| Formula | Symmetry | Case | Functional | Remark | Result |
|---|---|---|---|---|---|
| Ca2NiWO6 | P21/c | (010) surface, 8.3 Å film | r²SCAN | - | largest spin moment on one atom 1.679 μB |
| AsBaTl | P3m1, No. 156 | Cd_{Tl} defect, 1 out of 9 | HSE06 | doubtful: a hybrid seldom loses a moment, so this one has probably kept a false state from its start | computed widest gap near the Fermi level 0.318 eV; computed gap between filled and empty levels 0.000 eV; net spin moment of the cell 0.000 μB; largest spin moment on one atom 0.000 μB |
| Ga6In2SSe7 | Cm, No. 8 | - | r2SCAN+D4 | - | mean electron effective mass 0.16 m_e |
| C15 TiCo2 | Fd-3m | Cu substituting for Co, 1 in 16 | HSE06 | - | density of states within about 0.4 eV of the Fermi level 0.884 states/eV per atom |
| Ti5O | C2/c | neutral O vacancy, 36-atom cell | HSE06 | - | density of states within about 0.4 eV of the Fermi level 0.525 states/eV per atom |
| scheelite-type O4ScV | I4_1/a, No. 88 | Li_{V} defect, 1 out of 10 | HSE06 | - | lattice constant a 4.868 Å; lattice constant c 10.61 Å; mean distance from the doped site to its 4 nearest neighbours 1.903 Å; change in volume per atom 0.888 % |
| CoPt2 | I4/mmm, No. 139 | - | PBEsol | - | density of states within about 0.2 eV of the Fermi level 0.902 states/eV per atom; mean Fermi velocity 4.470 10⁵ m/s; spin polarisation near the Fermi level -46.33 %; largest spin moment on one atom 1.975 μB |
| Hf2P2Pd | P6_3/mmc, No. 194 | (11-20) surface plane, 7.8 Å thick | r²SCAN | - | surface energy 1.41 J/m2 |
| V2W | P-3m1 | (10-10) surface, 11.0 Å film | PBEsol | - | work function 3.95 eV |
| BaO3Ti | C2/m, No. 12 | (001) surface plane, 18.1 Å thick | PBEsol | - | surface energy 0.67 J/m2 |
| Ga3V5 | I-4m2, No. 119 | - | HSE06 | - | density of states within about 0.2 eV of the Fermi level 0.409 states/eV per atom |
| Al6As7Ga | R3, No. 146 | Si_{As} defect (site 1 of 3), 1 out of 28 | SevenNet-0 (machine-learned potential) | - | substitution energy 1.17 eV |
| Hg3SSe2 | Cmc2_1, No. 36 | Cl_{Se} defect, Cl doping level: 8.33% | r²SCAN | - | lattice constant a 12.98 Å; lattice constant b 7.488 Å; lattice constant c 7.089 Å; mean distance from the doped site to its 4 nearest neighbours 2.951 Å; change in volume per atom 1.241 % |
| Sb3TeY4 | Cmmm, No. 65 | - | PET-OMat-S (machine-learned potential) | - | bulk modulus 60 GPa |
| HfSe6Sn2 | R-3, No. 148 | Sb_{Se} defect, 1 out of 24 | optB88-vdW | doubtful: it includes the strain energy of another functional's geometry | substitution energy 0.26 eV |
| Al2GeNi2Ta | I4/mmm, No. 139 | - | HSE06 | doubtful: the cell and its end members may not have kept one structure | energy of mixing from TaNi2Al3 and TaNi2Ge3 in the P4/mmm structure -65.99 meV/atom |